AlVO<sub>3</sub> (Pnma) by r²SCAN -> maximum local spin moment 1.917 Bohr magnetons
Ca<sub>4</sub>CI<sub>4</sub> (I4/mmm) by SevenNet-l3i5 (machine-learned potential) -> E<sub>f</sub> -1.02 eV atom⁻¹
AlBNAs (P-6m2), at 1.5 GPa by PBE+D3(BJ) -> frequency of the lowest Γ-point optical mode (negative values denote imaginary frequencies) -96.64 cm-1
VTaS<sub>2</sub>Se<sub>2</sub> (P3m1), at 1.5 GPa by PBE+D3(BJ) -> DOS near E<sub>F</sub> (about ±0.2 eV) 0.607 states/eV per atom, spin polarization around the Fermi energy -10.41 %, maximum local spin moment 0.772 Bohr magnetons
Ti<sub>3</sub>TaSi<sub>8</sub> (Pmm2) by PBE -> DOS near E<sub>F</sub> (about ±0.4 eV) 0.335 states/eV per atom
TaAlCa<sub>2</sub>O<sub>6</sub> (P4/mmm) by r2SCAN+D3(BJ) -> hole effective mass m<sub>h</sub>* harmonically averaged over directions 1.222 m_0
Ga2AlAs2Sb (Imm2) by PBEsol -> volume 24.7 Å³ per atom
MoHgCsS<sub>4</sub> (F-43m) by PBE -> theoretical band gap 0.00 eV
MnBaSO<sub>2</sub> (P4/mmm) by LDA -> E<sub>f</sub> -1.78 eV atom⁻¹
HCdSCl (P63mc) by PBE -> ρ<sub>calc</sub> 3.357 g cm⁻³, avg. NN distance r<sub>NN</sub> 2.040 Å, lattice parameter a 4.116 Å, length of lattice vector c 12.20 Å, mean first-shell distance at the S site 1.353 Å
Ga<sub>2</sub>SeTe<sub>2</sub>, two-dimensional structure by MS2 -> E<sub>f</sub> -0.26 eV atom⁻¹
Ti<sub>2</sub>PbBaO<sub>6</sub> (P4/mmm), +1% biaxial strain in the (110) plane by PBE -> lattice parameter a 4.007 Å, length of lattice vector c 8.065 Å, ρ<sub>calc</sub> 6.877 g cm⁻³, avg. NN distance r<sub>NN</sub> 2.164 Å, distance from titanium to the closest atom in its first coordination shell 1.985 Å, d<sub>max</sub> from Ti to its first coordination shell 2.048 Å